atomic H adsorbed on fluorinated rutile GeO2(110), with 5.6 terminal F and 5.6 bridging F per nm² (coverage 0.93 per nm²) was studied in rev-vdW-DF2//r2SCAN+rVV10 (remark: not checked against measurements; a self-trapped state could be lower; the gap nearly closes, so it's sensitive to the cell and method; depends on the slab's thickness), where its adsorbate binding energy Eb (more negative = stronger binding) equals -2.57 eV and its adsorption energy per half H2 molecule consumed, free H2 as reference equals -0.14 eV.
Within RPBE//rev-vdW-DF2, adsorbed atomic I on Al-terminated RuAl(100) precovered with 20.5 × 10¹⁴ O atoms/cm² (1.07 nm² cell) (remark: the same calculation in rev-vdW-DF2 missed its lab check on clean surfaces; the surface itself rearranges; the layer rearranges into a lower form than its reference; may include a further rebuilding of the surface) is found to have an adsorption energy ΔE_ads (exothermic negative) of -0.87 eV and a coverage-induced change in adsorption energy from the clean surface (positive if weaker) of 1.89 eV.
atomic F adsorbed on Ni/Si-terminated NiSi(010) (axes b < a < c) was studied in optB88-vdW//rev-vdW-DF2 (remark: the same calculation in rev-vdW-DF2 missed its lab check), where its adsorption energy ΔE_ads (exothermic negative) equals -5.44 eV and its E_f (vs. HF(g), H2(g)) equals -1.65 eV.
Within rev-vdW-DF2//r2SCAN+rVV10, (2,4-dimethylpentadienyl)(ethylcyclopentadienyl)ruthenium adsorbed on amorphous HfO2 with 6.7 OH per nm² (coverage 0.84 per nm², intact) (remark: not checked against measurements; one small patch, and a learned potential made the glass) is found to have an adsorbate binding energy Eb (more negative = stronger binding) of -1.15 eV.
Within r2SCAN+rVV10, HBr/H:4H-SiC(0001), with each top-layer Si bonded to a single H (coverage 1.02 per nm², intact) (remark: not checked against measurements) is found to have an adsorbate binding energy Eb (more negative = stronger binding) of -0.13 eV.
Within vdW-DF2, atomic S adsorbed on bare Cu(111) (coverage 1.14 per nm²) (remark: the same calculation in r2SCAN+rVV10 missed its lab check) is found to have an adsorbate binding energy Eb (more negative = stronger binding) of -3.79 eV.
Within rev-vdW-DF2, Ir(EtCp)(cod) adsorbed on Al/Ir-terminated IrAl(110) precovered with 4.5 Al per nm² (1.79 nm² cell, cod: 1,5-cyclooctadiene) (remark: this method missed its lab check on clean surfaces) is found to have an adsorption energy ΔE_ads (exothermic negative) of -2.80 eV.
Within RPA+rSE@PBEsol//r2SCAN+rVV10, RuCp2 adsorbed on Si0.5Ge0.5(100)-(2×1), with one H on each dimer atom (coverage 0.82 per nm², intact) (remark: not checked against measurements; one random arrangement of the alloy) is found to have an adsorbate binding energy Eb (more negative = stronger binding) of -0.56 eV.
aniline adsorbed on a free monolayer of h-BN (coverage 0.74 per nm², intact) was studied in HSE06-D3//r2SCAN+rVV10 (remark: not checked against measurements), where its adsorbate binding energy Eb (more negative = stronger binding) equals -0.59 eV.
Within r2SCAN+rVV10, O2/a-SiO2 (dried surface, strained exposed Si, 1.4 free OH nm⁻²) (coverage 0.69 per nm², intact) (remark: this method missed its lab check; one small patch, and a learned potential made the glass; the surface is metastable, as it has a lower form) is found to have an adsorbate binding energy Eb (more negative = stronger binding) of -0.22 eV.
Within r2SCAN+rVV10//rev-vdW-DF2, O2 adsorbed on Ir(111) already carrying 9.7 O adatoms per square nanometre (1.03 nm² cell) (remark: the same calculation in rev-vdW-DF2 missed its lab check on clean surfaces; the layer rearranges into a higher form than its reference, and a lower one may exist; the search may have missed a lower arrangement of the layer) is found to have an adsorption energy ΔE_ads (exothermic negative) of -0.48 eV and a coverage-induced change in adsorption energy from the clean surface (positive if weaker) of 1.07 eV.
Within r2SCAN+rVV10, EtSH adsorbed on bare In0.5Ga0.5As(110) (coverage 0.69 per nm², intact) (remark: this method missed its lab check; the alloy is an ordered stand-in) is found to have an adsorbate binding energy Eb (more negative = stronger binding) of -1.03 eV.